Calculations on the (11-20) face of rhombohedral MoV6 in R-3 (slab thickness = 11.1 Å) with HSE06 (remark: doubtful: it includes the strain energy of another functional's geometry) yield a surface energy of 3.11 J/m^2.
With PBEsol, we obtain for the (100) face of tetragonal NiPt3 in I4/mmm (slab thickness = 3.8 Å) a surface energy of 2.30 J/m^2.
Calculations on an erbium dopant on a magnesium site (ErMg) in ilmenite-type magnesium metagermanate (sublattice concentration 1/8) with PBEsol yield a substitutional energy of 0.31 eV.
With MACE-MPA-0 (machine-learned potential), we obtain for a neutral Au-on-Pd antisite (site 1 of 3) in Pd5AuIn6 in P2/m (24-atom cell, from the pure elements) (remark: doubtful) a formation energy E_f of 0.87 eV.
With BLYP+D3, we obtain for a germanium dopant on a silicon site (GeSi) in monoclinic InMgSiN3 in Cc (sublattice concentration 1/8) (remark: doubtful: it includes the strain energy of another functional's geometry) a substitutional energy of 2.77 eV.
Calculations on a selenium dopant on a sulfur site (SeS) (2-fold site) in stibnite antimony trisulfide in Pnma (sublattice concentration 1/24) with LDA (remark: doubtful: it includes the strain energy of another functional's geometry) yield a substitutional energy of 0.44 eV.
With r²SCAN, we obtain for tetragonal Ir2TaMg in P4/mmm a volume per atom of 15.6 Å³ per atom.
With PBEsol, we obtain for Cs2ZnSnTeSe3 in Cm a volume per atom of 32.6 Å³ per atom.
With r²SCAN, we obtain for a neutral Cu vacancy in NiAgCu2 in I4/mmm (32-atom cell) a D(E) averaged from about 0.4 eV below to about 0.4 eV above EF of 0.694 states/eV per atom.
With r²SCAN, we obtain for a sulfur dopant on a selenium site (SSe) in a sheet of chromium selenide bromide (sublattice concentration 1/12) a substitutional energy of -0.35 eV.
Calculations on the (0001) face of trigonal In2Pd2Sc in P-3m1 (slab thickness = 16.4 Å) with r²SCAN yield a work function Φ of 4.07 eV.
With r²SCAN, we obtain for the (001) face of monoclinic Au2Ba3Ge4 in C2/m (slab thickness = 9.0 Å) an average distance from each atom to its closest neighbor of 2.841 Å, a distance between the top and bottom atomic planes of the slab of 6.711 Å and a shortest interatomic distance of 2.520 Å.